DFT results

1. trigonal ordered Sc₀.₅Ga₀.₅N (P3m1): PW91 electron effective mass 0.25 m₀
2. rhombohedral EuPt₅Sn (R3̄): PBE+U magnetic moment 1.0 μ_B/atom
3. cubic HfAg₃C (Pm3̄m): DFT-LDA formation energy per atom 0.9 eV per atom
4. trigonal MoIr (P3̄m1): DFT (PBEsol) near-Fermi-level density of states (DOS, window half-width ≈ 0.2 eV) 0.796 states/eV per atom, average Fermi velocity 4.826 10⁵ m/s, Drude plasma energy ħω_p averaged over directions 6.467 eV, basal-plane Drude plasma energy ħω_p 7.123 eV, c-axis unscreened plasma energy 4.897 eV, bulk resistivity × MFP, directional mean 7.027 10⁻¹⁶ Ω m²
5. zinc-blende SiGe (F-43m): MACE-MPA-0 (machine-learned potential) B_0 75 GPa
6. monoclinic LaTaO₄ (C2/c): DFT (PBEsol) computed minimum direct band gap 4.158 eV
7. trigonal ordered In₀.₅Ga₀.₅S₀.₂₅Se₀.₇₅ (P3m1): PBE+D3(BJ) (remark: without LO-TO splitting) highest phonon wavenumber at q = 0 (without LO–TO splitting) 290 1/cm
8. hexagonal ordered Sn₀.₂₅Ge₀.₇₅Cl₂ (P6̄m2): HSE06@PBE computed energy gap 2.7 eV
9. GaAlSb2 (P-4m2): r²SCAN+rVV10 average volume per atom 29 A^3/atom
10. tetragonal RbGaF₄ (I4̄m2), lattice parameters set to CsGaF₄ values: PET-MAD-S 1.6 (machine-learned potential) G_H 2.74 GPa, Hill-averaged Young's modulus 7.41 GPa, elastic constant C11 17.13 GPa, elastic constant C12 13.08 GPa, elastic constant C13 2.84 GPa, elastic constant C33 11.08 GPa
11. monoclinic Pb₃NiNb₂O₉ (Cm): PBE+U magnetic moment 0.1 μ_B/atom
12. tetragonal Ni₄CuSn₅ (P4/m): TPSS average volume per atom 16 A^3/atom
13. monoclinic TiSiO₄ (P2): DFT (PBE) cell parameter a 5.504 Å, b lattice parameter 5.970 Å, lattice parameter c 9.289 Å, D_calc 2.285 g cm⁻³, average nearest-neighbor distance ⟨d_NN⟩ 1.681 Å, conventional-cell β 91.27 °
14. CuSnO2 (P4/nmm): MACE-MPA-0 (machine-learned potential) elastic constant C44 8.67 GPa
15. tetragonal Mg₂CdFeO₄ (P4/mmm): DFT (PBEsol) computed energy gap 0.0 eV
16. triclinic Bi₃AsO₇ (P1̄), +1% (001) biaxial strain, out-of-plane dimension fixed: DFT (PBE) electron effective mass 0.91 m₀
17. trigonal CaSn₂AsBi (P3m1): DFT (PBEsol) formation energy per atom -0.2 eV per atom
18. cubic VMn₂Sn (Fm3̄m): SevenNet-0 (machine-learned potential) average volume per atom 14 A^3/atom
19. orthorhombic WGeO₄ (Pnna): HSE06@PBE computed minimum direct band gap 2.360 eV
20. monoclinic IrNi₃Si₄ (Pm): GFN1-xTB (tight binding) (remark: doubtful: it relaxed to a cell whose proportions differ from the given one's by over 8%; without LO-TO splitting) highest phonon wavenumber at q = 0 (without LO–TO splitting) 340 1/cm
21. trigonal ordered TiS₀.₅Se₁.₅ (P3m1): r²SCAN+rVV10 near-Fermi-level density of states (DOS, window half-width ≈ 0.2 eV) 0.221 states/eV per atom
22. monoclinic ordered MnS₀.₅Te₀.₅ (Pm), -0.75% uniaxial deformation along [100]: DFT (PBEsol) magnetic moment 0.0 μ_B/atom
23. trigonal GeHfO₄ (P3̄m1), P3m1-type order, 38% pairs of dissimilar atoms: DFT (r2SCAN) hole effective mass (harmonic mean over directions) 1.562 m₀, energy relative to the ordered P6̄m2 structure 66.84 meV atom⁻¹
24. trigonal Ba₂SrZr₂SnO₉ (P3m1), under an applied pressure of 16 GPa: HSE06@PBE computed energy gap 6.1 eV